{"compound": "bulk GaSb (F-43m) in which Zn substitutes for 6.25% of the Ga (N_Zn = 1.1×10²¹ cm⁻³)", "system": "without spin-orbit coupling, r2SCAN+rVV10 cell size and shape kept as before doping, periodically spaced neutral dopants", "method": "LAK on r2SCAN geometries", "remark": "not checked against measurements", "rms hole–impurity matrix element times supercell volume at momentum transfer 0.73 Å⁻¹, 0.32 eV from the band edge [eV Å³]": 69}
{"compound": "monoclinic ZrO2", "space_group": "P21/c", "system": "Sr on Zr's site, charge -1, spin 1/2, about C1 symmetry, nucleus: Zr with 7 O at 1.98 to 2.34 Å, 2.11 Å from the atom with the most spin", "method": "HSE06", "remark": "this charge is never the stable one; the isotropic part lacks core polarization", "⁹¹Zr anisotropic hyperfine coupling constant b (A∥ = a + 2b) [MHz]": -1.02}
{"compound": "monoclinic HfO2", "space_group": "P21/c", "system": "Si on Hf's site next to Si on Hf's site, charge +1, spin 1/2, about C1 symmetry, nucleus: Si with 5 O at 1.70 to 1.89 Å, part of the defect, 1.75 Å from the atom with the most spin", "method": "HSE06", "remark": "the isotropic part lacks core polarization", "smallest-magnitude principal value of the ²⁹Si hyperfine tensor [MHz]": 16.9, "middle principal silicon-29 HFC value by magnitude [MHz]": 18.6, "silicon-29 hyperfine interaction along the principal axis of strongest coupling [MHz]": 19.0}
{"compound": "OH/NH-terminated β-Si₃N₄(0001) with 6.0 OH nm⁻² and 6.0 NH nm⁻²", "system": "C atom (bonded to 3 H and Al; one of 2 alike) of intact adsorbed AlMe2(OiPr), θ = 0.67 nm⁻²", "method": "HSE06 ΔSCF on r2SCAN+rVV10 geometries", "remark": "not checked against measurements; the surface is metastable, as it has a lower form", "chemical shift of the carbon 1s binding energy relative to carbon bound to 3 H and Al in dimethylaluminium isopropoxide vapour [eV]": -1.15}
{"compound": "In₂O₃ in the amorphous phase", "system": "O atom (bonded to 3 In; 2.58 Å from the defect) at an O vacancy holding one H (charge +1; as H on metal; the missing O was bonded to 4 In; nearest metals In at 2.3 Å, In at 2.4 Å, In at 2.5 Å, In at 2.5 Å and In at 3.0 Å)", "method": "HSE06 on r2SCAN geometries", "remark": "such values missed their lab check; a learned potential made the glass", "¹⁷O C_Q [MHz]": 4.95}
{"compound": "cluster of 4 ruthenium atoms on the (0001) face of α-Al₂O₃ fluorinated with 15.3 bridging fluorine atoms per square nanometer", "system": "prior to any reaction with the substrate", "method": "r2SCAN+rVV10", "remark": "this method missed its lab check; its magnetic state differs between methods", "ΔE(upright or heaped − flat-lying) [eV]": -0.15}
{"compound": "zircon-type hafnium silicate", "system": "migration of the aluminum interstitial, path: the lowest for long-range travel, charge +1", "method": "PBEsol", "remark": "a rival form or path lies close; not checked against measurements", "lowest principal component of the activation elastic dipole tensor, transition state minus the orientation average of the ground state (positive if the crystal expands) [eV]": -12.4, "intermediate principal component of the activation elastic dipole, saddle point minus orientation-averaged ground state (positive if it expands the crystal) [eV]": -1.5, "maximum eigenvalue of the elastic dipole difference P_saddle − ⟨Pgs⟩, with ⟨ ⟩ the average over orientations (positive = expansive) [eV]": 7.7}
{"compound": "zinc-blende gallium arsenide", "system": "Sn_Ga–V_As center, overall spin moment 0 μB when the defect charge is 0, 1 μB when it is -1", "method": "HISS", "remark": "the same atoms are lower as another defect; this method missed its lab check", "acceptor ionization energy (0/-) [eV]": 1.33, "Ec − ε(0/-) [eV]": 0.39}
{"compound": "AbbA-BccB-AbbA-stacked 3-layer GaSe", "system": "site order: bottom to top, uppercase = anion", "method": "rev-vdW-DF2", "remark": "not checked against measurements; sensitive to the choice of valence shells", "areal binding energy per interlayer interface [meV/Å²]": 15.63}
{"compound": "iridium (Ir)", "space_group": "Fm3̄m", "system": "cleavage fracture on a (111) plane decorated with Ta_Ir substitutional defects, Ta coverage 3.91 atoms nm⁻² or 1 per 4 primitive 1×1 cells, no net cell charge, cleavage through a 2.22 Å interlayer gap", "method": "PBEsol on rescaled r2SCAN geometries", "remark": "the same calculation in r2SCAN missed its lab check", "segregation energy per Ta atom from the bulk to the relaxed fracture surface (negative for an embrittler) [eV]": 0.31, "relative change in relaxed cleavage energy compared with the pristine crystal [%]": 3.6}
{"compound": "RuOF4 adsorbed on Ru(0001) precovered with 9.8 O per nm²", "system": "1.02 nm² cell", "method": "rev-vdW-DF2", "remark": "the layer rearranges into a higher form than its reference, and a lower one may exist", "shortest bond from adsorbate Ru to surface Ru [angstrom]": 2.49, "shortest F-Ru distance (adsorbate F, surface Ru) [angstrom]": 2.13, "shortest O-Ru distance (adsorbate O, surface Ru) [angstrom]": 1.99, "length of the longest Ru-F bond within the adsorbed species [angstrom]": 2.03, "d(Ru–O) in the adsorbate [angstrom]": 2.10}
{"compound": "gaseous CuCl(CNMe)", "system": "name: chloro(methyl isocyanide)copper", "method": "binary-encounter-Bethe (BEB) theory on G0W0 levels//ωB97X-D3(BJ)", "remark": "not checked against measurements", "total electron impact ionisation cross-section at 70 eV [Å²]": 12.9, "total electron impact ionisation cross-section at 100 eV [Å²]": 13.2, "total electron impact ionisation cross-section at 200 eV [Å²]": 11.5, "total electron impact ionisation cross-section at 500 eV [Å²]": 7.45, "total electron impact ionisation cross-section at 1000 eV [Å²]": 4.74}